Simulation summary

compound & symmetry & system & theory & remark & result \\
\hline
rutile TiO2 & P42/mnm & Co on Ti's site, charge -1, spin 2, about D2h symmetry, nucleus: O with 2 Ti at 1.90 Å and 1 Co at 2.01 Å, 2.01 Å from the atom with the most spin, mean of 4 alike & r2SCAN on HSE06 geometries & the ground state is unsure & e²qQ/h for ¹⁷O -1.66 MHz; local spin population from Voronoi analysis 0.117 electrons \\
adsorbed Ni monomer on compressively strained Ir(111) (1.5%, biaxial) & - & - & RPBE & not checked against measurements & activation energy for adatom hopping along the easiest direction 0.194 eV \\
CH$_2$CCHNCH$_2$(ads) → CH$_2$CCHNCH(ads) + H(ads) on Al/Cu-terminated θ-CuAl$_2$(101) & - & - & rev-vdW-DF2 & not checked against measurements & ΔE$_r$ (each adsorbed species calculated separately) 0.49 eV \\
wurtzite AlN & - & Al-site Ta (Ta$_{\mathrm{Al}}$), charge -1, spin 3/2, about Cs symmetry, nucleus: Ta with 5 N at 2.08 to 2.79 Å, part of the defect and with the most spin & PBEsol on HSE06 geometries & transition-metal guests' couplings missed their lab check; sensitive to the k-mesh; rough, as it's sensitive to the k-mesh; the orbital term is left out, and may be large; the isotropic part lacks core polarization & ¹⁸¹Ta anisotropic hyperfine parameter b (A∥ = a + 2b) 24.9 MHz \\
gaseous GeMe2 & - & name: dimethylgermanium & binary-encounter-Bethe (BEB) theory on G0W0 levels//ωB97X-D3(BJ) & not checked against measurements; a structure keeps a stray imaginary mode & electron-impact total ionization cross section (TICS) at 70 eV 10.8 Å²; electron-impact total ionization cross section (TICS) at 100 eV 10.1 Å²; electron-impact total ionization cross section (TICS) at 200 eV 7.59 Å²; electron-impact total ionization cross section (TICS) at 500 eV 4.27 Å²; electron-impact total ionization cross section (TICS) at 1000 eV 2.54 Å² \\
amorphous HfOF$_2$ model & - & reaction Hf(C2H5)3* + F* → Hf vacancy + HfF(C2H5)3(g) at a top Hf atom (originally bonded to 6 F), 1.39 nm² cell & RPBE//r2SCAN+rVV10 & not checked against measurements; one site of one small amorphous model & E$_{des}$(etch product) -0.35 eV \\
subsurface interstitial N in stepped Rh(211) & - & 1.4 N atoms/nm², most stable site 2.15 to 4.3 Å deep & rev-vdW-DF2 & - & max. host atom displacement 0.15 Å; energy cost of distorting the host lattice 0.62 eV \\
gas-phase reaction Ir(Me-amd)(CO)$_2$ + CH$_3$ → Ir(CH$_3$NC(CH$_2$)NCH$_3$)(CO)$_2$ + CH$_4$ & - & Me-amd: N,N'-dimethylacetamidinate & transition-state theory with Eckart tunneling on PW6B95-D3(BJ)//ωB97X-D3(BJ) & not checked against measurements & log10 of the high-pressure-limit rate constant (cm³ molecule⁻¹ s⁻¹) at 100 °C -17.2; log10 of the high-pressure-limit rate constant (cm³ molecule⁻¹ s⁻¹) at 200 °C -16.5; log10 of the high-pressure-limit rate constant (cm³ molecule⁻¹ s⁻¹) at 300 °C -16.0; log10 of the high-pressure-limit rate constant (cm³ molecule⁻¹ s⁻¹) at 400 °C -15.6 \\
gaseous (SiH3)2O & - & name: disiloxane & binary-encounter-Bethe (BEB) theory on G0W0 levels//ωB97X-D3(BJ) & not checked against measurements & electron-impact total ionization cross section (TICS) at 12 eV 0.0472 Å²; electron-impact total ionization cross section (TICS) at 15 eV 1.04 Å²; electron-impact total ionization cross section (TICS) at 20 eV 3.49 Å²; electron-impact total ionization cross section (TICS) at 30 eV 6.95 Å²; electron-impact total ionization cross section (TICS) at 50 eV 9.47 Å²; electron-impact total ionization cross section (TICS) at 70 eV 9.88 Å² \\
normal Si-N bond in the near-interface region of Si$_3$N$_4$ on the polar faces of Al$_{0.25}$Ga$_{0.75}$N & - & 1.1 Å into the amorphous Si3N4 from interface 2, the N face, (000-1), of Al0.25Ga0.75N against Si3N4, total charge 0, reaction: Si-N + H2O → Si-OH + H-N & HISS & one path at one site in one model; the bonds that change differ from those named; an end point may not be fully relaxed; may include a change elsewhere in the stack; more than one step, with one saddle converged; the path dips below its end; not checked against measurements & reverse reaction barrier 2.36 eV \\
gas-phase proton-transfer reaction W(CH$_3$)$_5$Cl + HCl → W(CH$_3$)$_4$Cl$_2$ + CH$_4$ & - & - & ωB97M-V//ωB97X-D3(BJ) & this method missed its lab check on activation energies & activation enthalpy ΔH‡ at 298 K for the singlet pathway from isolated reactants 39.5 kJ mol⁻¹ \\
cubic La$_2$O$_3$ & Ia-3, #206 & La-site Ta (Ta$_{\mathrm{La}}$), on the 24d site with 6 O neighbours at a mean 2.45 Å, with the pure elements as reservoirs & r2SCAN with HSE06 band edges & a lower state may be missing; not checked against measurements & formation energy (E$_F$ = E$_g$/2) 0.40 eV; stable charge state q at midgap E$_F$ 2 e \\
In-Ga-O in the amorphous phase (In:Ga at. ratio 1:5) & - & Ga atom (bonded to 4 O; to 5 O without the defect; 3.02 Å from the defect) at an O vacancy (charge +2; the missing O was bonded to 1 In and 2 Ga; nearest metals Ga at 1.7 Å, Ga at 2.3 Å, In at 2.5 Å, Ga at 3.0 Å and Ga at 3.2 Å) & LAK on r2SCAN geometries & such values missed their lab check; a learned potential made the glass; the sign means little, as η is near 1 & ⁷¹Ga NMR quadrupolar coupling parameter C_Q 14.5 MHz \\
Ru at the Σ9 (111)/(-1-15)[1-10] asymmetric tilt grain boundary in fcc Cu & - & 1.0 solute atoms per nm² & r2SCAN & this method missed its lab check; a lower structure may exist & segregation energy at the most stable site, relative to the most stable site in bulk Cu (negative = bound) -0.15 eV \\
reaction IrCl(CO)3* → IrCl(CO)2* + CO* on Si-terminated IrSi(011) (axes b < a < c) precovered with 7.6 Cl per nm² & - & 1.57 nm² cell & r2SCAN+rVV10//rev-vdW-DF2 & the same calculation in rev-vdW-DF2 missed its lab check on clean surfaces' barriers; a bond is so stretched that an adsorbate may be little more than its pieces; the layer rearranges into a higher form than its reference, and a lower one may exist; an adsorbed state may be short-lived; it may split as it lands & activation barrier relative to the adsorbed reactant 0.35 eV \\
the reaction SiCH3* + H* → CH4* + Si* on W(110) & - & - & harmonic transition-state theory on optB88-vdW//rev-vdW-DF2 & the same calculation in rev-vdW-DF2 missed its lab check on barriers; only an estimate, as no saddle converged & common logarithm of the rate constant of the forward reaction in s⁻¹ per site, at 200 °C and unit coverages -4.3; common logarithm of the rate constant of the forward reaction in s⁻¹ per site, at 300 °C and unit coverages -1.3; common logarithm of the rate constant of the forward reaction in s⁻¹ per site, at 400 °C and unit coverages 0.8; log₁₀(k_−1/s⁻¹), reverse step, per site with θ = 1 for each reacting adsorbate, T = 300 °C 3.9 \\
Ruddlesden-Popper Sr5Ti4O13 with 4 Ba for Sr in 2 formula units & - & lowest arrangement found, stress-free, space group Fmm2, the ideal Ruddlesden-Popper cell's axes a ≤ b & LDA & the same calculation in PBEsol on the r2SCAN+rVV10 structure missed its lab check & high-frequency dielectric constant along a 6.02; bb component of the electronic dielectric tensor 6.02; optical dielectric constant along the c axis 5.80 \\
SiC & P63mc & N on Si's site at the C core of the Frank partial of vacancy type, 4H polytype, Burgers vector 1/4[0001], line along ⟨11-20⟩, fault plane (0001), lowest core structure found, one defect per 12.3 Å of line & HSE06 on r2SCAN geometries & not checked against measurements & thermodynamically stable defect charge state at the core, midgap Fermi level 1 e; ground-state charge of the defect in bulk material away from the dislocation, E$_F$ at the middle of the band gap 1 e; Fermi level above the bulk VBM at which the defect at the core changes between charge states +1 and 0 1.62 eV; bulk defect level (+1/0) above E$_v$ 1.84 eV; bulk defect level (0/-1) above E$_v$ 2.13 eV \\
the gas-phase protolysis Si(CH3)3(N(CH3)2) + PH3 → CH3N(CH3)Si(CH3)2PH2 + CH4 & - & - & ωB97M-V//ωB97X-D3(BJ) & - & Eckart tunnelling factor κ at 100 °C for the highest TS 2; Eckart tunnelling factor κ at 200 °C for the highest TS 1.5; Eckart tunnelling factor κ at 300 °C for the highest TS 1.3; Eckart tunnelling factor κ at 400 °C for the highest TS 1.2 \\
amorphous SiOC (9 at.% C, no H, modeled as Si$_{42}$C$_{10}$O$_{64}$) & - & reaction Si-C + CH3OH → Si-OCH3 + H-C of one molecule with one Si-C bond, at one 1.97 Å bond picked for a low product, with the attacked Si bonded to 3 O and 1 C, and the leaving C to 4 Si at angles of 100°, 110° and 111° to the bond, before the molecule comes & r2SCAN+rVV10 & the glass is a bond-switching model & net charge on the attacked Si by Bader partitioning 3.12 e; partial charge (Bader) on the leaving C -2.72 e \\
amorphous In-Ga-Zn oxide (In:Ga:Zn = 2:1:3) & - & O atom (of a hydroxyl; neighbours Ga at 1.89 Å (which has 5 O), Zn at 1.95 Å (4 O); H at 0.985 Å; 0.99 Å from the defect) at interstitial H (charge -1; as a hydroxyl; nearest metals Zn at 2.4 Å, Zn at 2.5 Å, Ga at 2.5 Å, In at 2.8 Å and Ga at 3.0 Å) & HSE06 ΔSCF on r2SCAN geometries & a learned potential made the glass; metals trap two of the electrons, and in HSE06 such forms are almost never as stable as charge +1; includes a lasting rearrangement of the glass; without the cell's charged background, about 0.2 eV higher per unit of positive charge & oxygen 1s core-level binding energy minus its mean value in the film without defects 0.95 eV \\
monoclinic O$_2$Zr & P2$_1$/c, #14 & Al-Al pair (Al$_{\mathrm{Zr}}$–Al$_{\mathrm{Zr}}$), charge -2, atom: Al with 6 O at 1.87 to 2.26 Å, part of the defect & PBEsol ΔSCF on r2SCAN geometries & such values missed their lab check, which had only other elements & Al 2p BE shift referenced to the aluminum-on-zirconium defect with charge -1 -0.38 eV \\
prereaction complex for gas-phase formation of MoH(OH)I$_4$ from MoI$_4$ and H$_2$O by oxidative addition (OA) & - & triplet & r2SCAN-D4//ωB97X-D3(BJ) & not checked against measurements & ΔH(298 K) relative to separated reactants -41.7 kJ mol⁻¹ \\
ordered ZnSe$_{0.25}$S$_{0.75}$ & P-43m, #215 & Na interstitial defect (Na$_{\mathrm{i}}$), an ordered alloy & r2SCAN & - & Q$_{Bader}$(Na), q = +1 0.81 e \\